DFT results

formula  space group  case  method  result
BiFe$_{2}$AlO$_{6}$  R3  ε$_{biax}$ = -1.5% in the (0001) plane  MACE-MPA-0 (machine-learned potential)  volume 11.3 Å³ per atom
SnSi$_{11}$  C222  -  r2SCAN meta-GGA  density of states within about 0.4 eV of the Fermi level 0.341 states/eV per atom